Simulation summary

According to HISS, interstitial H near the interface of nitrided SiO2 on Si(110) (9.4 Å into the Si from interface 1, bonded to 2 Si at charge +1, bonded to 1 Si at charge -1) (remark: one site in one model; its depth differs with its charge; the same calculation in HSE06 missed its lab check) has an effective electron correlation energy, U_eff, of the defect in charge state 0 of -0.19 eV. At the r2SCAN meta-GGA level, a near-interface V_Ga at SiO2/GaN(1-100) (6.3 Å deep in GaN, measured from interface 1, 4-fold coordinated by N) (remark: one site in one model; the defect moves or rebonds away from this site; a broken-symmetry spin state; the same calculation in HSE06 missed its lab check) shows an effective electron correlation energy, U_eff, of the defect in charge state +2 of -0.41 eV and an effective electron correlation energy, U_eff, of the defect in charge state +1 of 0.09 eV. At the HSE06 hybrid DFT level, an O vacancy near the interface of orthorhombic HfO2(100) on amorphous SiO2 (3.3 Å deep in the a-SiO2 layer measured from interface 2, bonded to 2 Si) (remark: one site in one model; this method missed its lab check) shows an effective electron correlation energy, U_eff, of the defect in charge state +1 of -1.38 eV. At the HSE06 hybrid DFT level, interstitial Cl near the interface of HfO2/SiO2 on Si(001) (model 2) (1.7 Å into the amorphous SiO2 from interface 4, the lower (001) face of Si against SiO2, bonded to 1 Si at charge +1, bonded to 1 Hf + 1 Si at charge -1) (remark: one site in one model; its rebonding leaves an atom further out short of a bond; not converged with the cell's size; its depth differs with its charge; this method missed its lab check) shows an effective electron correlation energy, U_eff, of the defect in charge state 0 of 0.54 eV.